crystal, system, theory, result
(10-10) face of beta-Si3N4 carrying 4.5 NH2 and 4.5 NH groups per square nanometer, "etch step (*N)3Si(NH2) + HF(g) → (*N)2SiF(NH2) + *NH (HF breaking the Si-N back bond, with a neighbouring group of the surface as the proton's relay), 1.32 nm² supercell", r²SCAN+rVV10, length of the newly formed Si–F bond in the product 1.63 Å; length of the new N-H bond in the product (shorter of two) 1.01 Å; length of the new N-H bond in the product (longer of two) 1.02 Å
H-covered Si(110) with one adatom bound to each topmost Si, "etch step (*Si)(*SiH)SiF2 + HF(g) + H2O(g) → (*SiH)SiF3 + *SiH + H2O(g) (HF breaking the Si-Si back bond, with H2O as the proton's relay; once the site has reacted with 1 HF), 1.25 nm² supercell", r²SCAN+rVV10, length of the newly formed Si–F bond in the product 1.58 Å; length of the newly formed Si–H bond in the product 1.49 Å
(0001)-oriented α-quartz (SiO2) with surface fluorine at an areal density of 9.7 atoms/nm², "etch step (*O)2SiF2 + HF(g) + HF(g) → (*O)SiF3 + *OH + HF(g) (HF breaking the Si-O back bond, with a second HF as the proton's relay), 1.44 nm² supercell", r²SCAN+rVV10, length of the newly formed Si–F bond in the product 1.56 Å; length of the newly formed O–H bond in the product 0.96 Å